Calculated properties

| crystal | system | functional | remark | result |
|---|---|---|---|---|
| clean (110) surface of InP | reaction H2O(g) → OH* + H* (dissociative adsorption; OH goes to the In atom and H to the P atom) at two top atoms that face each other across a trough (bare In and bare P), calculated in a cell of 1.47 square nanometers | RPBE//r2SCAN+rVV10 | not checked against measurements | adsorption energy prior to reaction (negative values indicate binding) -0.48 eV; relative energy of the product (non-interacting reactants taken as zero) 0.17 eV |
| Si0.5Ge0.5(100)-(2×1), with one H on each dimer atom | etch step (*Ge)2(*SiH)Ge• + COF2(g) → (*Ge)2(*SiH)GeF + COF(g) (the dangling bond taking F from COF2), 1.22 nm² cell | HSE06-D3(BJ)//r2SCAN+rVV10 | not checked against measurements; one random arrangement of the alloy | pre-reaction adsorption energy (negative = favorable) -0.21 eV; reaction energy ΔEr (free reactants → free products) 0.57 eV; reaction energy from separated reactants to adsorbed products 0.32 eV; energy required to desorb the volatile reaction product 0.25 eV |
| Au(111) surface, no adsorbates or surface termination groups | reaction WCl5 → WCl4* + Cl* (dissociative adsorption), cell cross-section 1.16 nm² parallel to the surface | rev-vdW-DF2//r2SCAN+rVV10 | not checked against measurements | adsorption energy prior to reaction, negative for binding -0.80 eV; energy change on going from the separated reactants to the product -0.52 eV; reaction energy at the most stable site found, from separated reactants to product -0.53 eV |
| hydrogen-passivated silicon (110) surface | reaction GeH3SiH3(g) + H* → GeH3* + SiH4(g) (exchange with a surface group; the molecule's Ge atom gives one of its own H atoms to the leaving group, and takes the surface's) at a surface Si atom, calculated in a cell of 1.25 square nanometers | HSE06-D3(BJ)//r2SCAN+rVV10 with a CCSD(T) cluster correction | not checked against measurements | adsorption energy prior to reaction (negative values indicate binding) -0.31 eV; reaction energy after byproduct desorption, relative to the separated reactants -0.31 eV; reaction energy from isolated reactants to adsorbed products (before desorption) -0.52 eV; energy change on desorption of the product molecule (adsorbed → gas) 0.21 eV |